| crystal | space group | system | theory | remark | result |
|---|---|---|---|---|---|
| cubic BeCo2Si | Fm-3m | (110)-oriented surface, 9.4 Å slab | DFT-PBEsol | - | work function 5.19 eV |
| rhombohedral Pb5S3Se2 | R-3m | (11-20)-oriented surface, 4.2 Å slab | DFT-PBE | doubtful: it includes the strain energy of another functional's geometry | surface energy 0.19 J/m² |
| orthorhombic Si2CN4 | Aea2 | - | PET-OMAD-S (machine-learned potential) | - | volume 13.4 Å³ per atom |
| alpha-magnesium dihydride | - | - | DFT-r2SCAN | - | calculated band gap 4.38 eV |